First-principles data

indium gallium nitride (In2GaN3) (space group P-4m2, No. 115), zinc-on-indium substitution (site 3 of 3), 1-in-16 replacement | HSE06 hybrid DFT | computed maximum gap around the Fermi energy 0.956 eV | computed gap between the highest occupied and lowest unoccupied levels 0.000 eV
TiVW4N6 (space group Pm), S substituting for N (site 4 of 6), 1 in 12 | HSE06 hybrid DFT | substitution energy 2.8 eV
CuGaSi2O6 (space group R3, No. 146), neutral gallium-on-copper antisite defect, periodic cell with 40 atoms | DD-PBE0 | computed gap between the highest occupied and lowest unoccupied levels 2.148 eV
In2Al intermetallic (space group Fddd, No. 70), neutral aluminum-on-indium antisite defect (13-fold site), periodic cell with 36 atoms | r²SCAN+D3(BJ)-ATM+SOC | DOS within ~0.4 eV of E_F 0.426 states/eV per atom
zirconium indium telluride (Zr4InTe8) (space group R-3m, No. 166) | r2SCAN meta-GGA | unit cell dimension a 8.052 angstrom | c lattice constant 23.87 angstrom
Sc3FeC4 (space group Immm), (010) surface, 6.5 Å film | HSE06 hybrid DFT | magnetic moment 0.3 μ_B/atom
MgCN2 (space group P63/mmc), (11-20) surface, 8.1 Å film | WC | ionisation energy 5.0 eV
(0 1 0) InAl3P2As2 surface (space group Cm, No. 8), 10.0-Å-thick slab | DFT-LDA | ionisation energy 5.5 eV
PtAu2Zn intermetallic (space group P4mm, No. 99) | BEEF-vdW | E_f -0.2 eV/atom
FeBi2 intermetallic (space group I4/mcm, No. 140), (1 0 1) face, 4.4-Å-thick slab | HSE12 | E_vac − E_F 3.9 eV
yttrium scandium germanide (YScGe2) (space group Pmc21, No. 26), (0 1 0) face, 16.7-Å-thick slab | HSE12 | computed E_g 0.0 eV
Ta2RuCo3 intermetallic (space group P63/mmc, No. 194), neutral vacancy on the ruthenium sublattice, periodic cell with 36 atoms | DFT (PBEsol) | average nearest-neighbor outward relaxation at the defect site -0.123 angstrom | maximum host-atom displacement 0.127 angstrom
SrMg2F6 (space group P-31m) | DFT (PBEsol) | E_f -3.7 eV/atom
Sc3Pt2Al intermetallic (space group Immm, No. 71), (1 0 0) face, 5.3-Å-thick slab | DFT (PBEsol) | specific surface energy 1.6 J m-2
lanthanum selenide (LaSe2) (space group Immm, No. 71), (1 0 0) face, 8.6-Å-thick slab | SCAN (remark: doubtful: it includes the strain energy of another functional's geometry) | specific surface energy 0.7 J m-2
niobium copper selenide (NbCuSe2) (space group P63mc, No. 186), neutral copper self-interstitial, supercell size: 32 atoms, reference: pure elements | rVV10 (remark: doubtful: it includes the strain energy of another functional's geometry) | energy of formation 1.8 eV